First-principles data

Mo2TeS3 (P3m1) by r2SCAN+rVV10 → V/N 19.7 A^3/atom
ordered Ga0.25Al0.75P (P-43m, no. 215) by r2SCAN+SOC → intrinsic σ/τ at 900 K 9.5e-05 ×10¹⁸ per Ω m s
Cs3W2Cl9 (P63/mmc, no. 194) by r2SCAN+U+rVV10 and HSE06 → electronic contribution to the dielectric constant 3.12, ionic dielectric constant 2.15, n 1.77, double refraction 0.135, below-gap reflectance 0.077, electronic polarizability αe 40.1 Å³ per formula unit
NaCuZrS3 (Cmcm, no. 63) by r²SCAN → electronic contribution to the dielectric constant 7.80, ionic dielectric constant 33.4, n 2.79, double refraction 0.828, below-gap reflectance 0.223, electronic polarizability αe 19.5 Å³ per formula unit